Calculated properties

Within DFT (r2SCAN), ordered inverse spinel magnesium orthotitanate is found to have a high-frequency relative permittivity of 3.79, a wavenumber of the lowest optical phonon at the Γ point of 125 cm^-1, a maximum zone-center phonon frequency with LO-TO splitting of 782 cm^-1 and a mean infrared-active phonon frequency of 301 cm^-1.

CsCuS4 (C2/c) was studied in DFT (r2SCAN), where its net spin moment equals 0.00 Bohr magnetons per atom.

triclinic CsBrCl4 (P-1) was studied in r²SCAN+rVV10, where its average volume per atom equals 31.2 A^3/atom.

trigonal SiI2 (silicon diiodide) (P-3m1) was studied in r²SCAN+rVV10, where its effective hole mass m_h* along the direction of largest mass equals 1.18 m0, its energy separation between the highest and second-highest valence bands at the VBM k-point equals 1.61 eV, its minimum energy separation to the next conduction band for states near the CBM equals 0.35 eV, its closest approach in energy of the top valence band to the next lower band around the VBM equals 1.44 eV and its electron effective mass averaged in the layer plane equals 0.25 m0.

Within DFT (r2SCAN), Ru7As (P-6m2) is found to have a density ρ of 11.89 g cm⁻³, a decomposition energy (negative if stable) of 222 meV atom⁻¹, a cohesive energy (E_coh) of 5.73 eV/atom and a DOS(E_F) of 0.96 per eV per atom.

orthorhombic Pd3Be (Pnma) was studied in DFT (r2SCAN), where its average volume per atom equals 13.2 A^3/atom.

Within r²SCAN+rVV10, monoclinic SrP2O6 (strontium metaphosphate) (P2_1/c) is found to have a density ρ of 3.24 g cm⁻³, a decomposition energy (negative if stable) of 52 meV atom⁻¹ and a cohesive energy (E_coh) of 5.63 eV/atom. When SrP2O6 (amorphous) is measured, the density is 3.2 g/cm³ (metaphosphate glass).

perovskite YGaO3 (Pnma) was studied in DFT (r2SCAN), where its average electron effective mass equals 0.48 m0.

hexagonal TlBiS2 (thallium bismuth sulfide) (P6_3/mmc) was studied in r²SCAN+rVV10, where its effective hole mass m_h* along the direction of largest mass equals 0.33 m0, its energy separation between the highest and second-highest valence bands at the VBM k-point equals 0.82 eV, its minimum energy separation to the next conduction band for states near the CBM equals 1.07 eV, its closest approach in energy of the top valence band to the next lower band around the VBM equals 0.62 eV and its m*_max (electrons and holes, all directions) equals 0.33 m0.

Within r²SCAN+rVV10, Ba2Ga2Se (R-3m) is found to have an average volume per atom of 31.3 A^3/atom.

Within Boltzmann equation in PBEsol, chalcopyrite magnesium silicon arsenide is found to have an orientation-averaged κ_lat at T = 300 K from PBEsol of 11.4 W m-1 K-1.

K2TiGeSe4 (I-42m) was studied in DFT (r2SCAN), where its formation energy equals -1.12 eV/atom.

orthorhombic RbAuTe (Pmma) was studied in r²SCAN+rVV10, where its density ρ equals 6.41 g cm⁻³, its decomposition energy (negative if stable) equals -52 meV atom⁻¹ and its cohesive energy (E_coh) equals 3.12 eV/atom.

tetragonal Hf2Nb3H (I-4m2) was studied in DFT (r2SCAN), where its density ρ equals 10.43 g cm⁻³, its decomposition energy (negative if stable) equals 51 meV atom⁻¹, its cohesive energy (E_coh) equals 5.82 eV/atom and its DOS(E_F) equals 0.97 per eV per atom.

rhombohedral TlLaO2 (R-3m) was studied in DD-r²SCANH with spin-orbit coupling, where its difference between the lowest direct and fundamental band gaps (E_dir − E_g) in DD-r2SCANH equals 0.00 eV.

tetragonal Rb3PdC2F (P4/mmm) was studied in hybrid DFT (HSE06), where its computed direct band gap equals 1.97 eV.